{"formula": "ordered Hg0.5Cd0.5OHF (100) surface", "sg": "#4", "xc": "HSE06, as a correction to r²SCAN+rVV10", "remark": "about 1.2 eV less on a face of like energy", "ionisation energy by HSE06 [eV]": 7.72, "electron affinity by HSE06 at the most stable face [eV]": 5.03}
{"formula": "TlIn3O3(OH)5F (010) surface", "sg": "#31", "xc": "HSE06, as a correction to r²SCAN+rVV10", "ionisation energy by HSE06 [eV]": 8.91, "electron affinity by HSE06 at the most stable face [eV]": 6.59}
{"formula": "VO(AsO4)·2H2O (010) surface", "sg": "#7", "xc": "HSE06, as a correction to r²SCAN+rVV10", "ionisation energy by HSE06 [eV]": 9.30}
{"formula": "PuB2O6 (001) surface", "sg": "#15", "xc": "HSE06, as a correction to r²SCAN+rVV10", "ionisation energy by HSE06 [eV]": 8.96, "electron affinity by HSE06 at the most stable face [eV]": 5.37}
{"formula": "Zn4S3Cl2 (001) surface", "sg": "#119", "case": "against: ZnS", "xc": "HSE06, as a correction to r²SCAN+rVV10", "ionisation energy by HSE06 [eV]": 7.66, "electron affinity by HSE06 [eV]": 3.77}
{"formula": "CsKAgNbS4 (010) surface", "sg": "#15", "case": "against: InP", "xc": "HSE06, as a correction to r²SCAN+rVV10", "ionisation energy by HSE06 [eV]": 4.99, "electron affinity by HSE06 [eV]": 1.85}